Calculated properties

thermal ALD of Mo on Mo(110) from Mo(PhEt)2, then O2, then NH3, doses: 10 Pa for 2 s then 100 Pa for 10 s then 100 Pa for 10 s, with 5 s purges, PhEt: ethylbenzene by a mean-field microkinetic model on optB88-vdW//rev-vdW-DF2 (worse than guessing on published processes) (remark: this model missed its lab check; the model has no sink for the precursor's carbon, so any that stays limits growth; saturation is unsure, as dense layers rebuild the surface; no growth of Mo, with solid MoO2 favoured; that may be false, as this functional puts deposition too far uphill) → net per-cycle Mo growth at 100 °C 0.00 atoms/nm²